Computed values

Q: What does PBE give for zinc telluride (ZnTe) (space group P63mc)?
A: The density ρ is 5.422 g/cm3, the mean nearest-neighbor separation is 2.675 angstrom, the cell length a is 4.367 angstrom, the unit-cell edge length c is 14.32 angstrom and the average nearest-neighbor distance at the 4-coordinate Te site is 2.678 angstrom.
Experiment gives ZnTe (cubic, F-43m) a density of 5.72 g/cm³ (298 K).

Task: estimate the PBE+D3(BJ) result for MoTaS2Te2 (space group P-6m2).
Answer: density ρ 7.857 g/cm3, mean nearest-neighbor separation 2.593 angstrom, cell length a 3.365 angstrom, unit-cell edge length c 12.85 angstrom and average nearest-neighbor distance at the 6-coordinate Ta site 2.483 angstrom

Task: estimate the r2SCAN result for zinc-blende aluminum monophosphide.
Answer: density ρ 2.341 g/cm3, mean nearest-neighbor separation 2.372 angstrom, cell length a 5.479 angstrom and average nearest-neighbor distance at the 4-coordinate Al site 2.372 angstrom
In the lab, it shows a density of 2.42 g/cm³ (zincblende, 298 K) and a = 5.463 Å (298 K).

Q: What does PBEsol give for HfSi2GeO8 (space group Pm)?
A: The density ρ is 4.329 g/cm3, the mean nearest-neighbor separation is 1.722 angstrom, the cell length a is 5.453 angstrom, the b is 3.645 angstrom, the unit-cell edge length c is 8.402 angstrom and the conventional unit cell angle β is 91.38 °.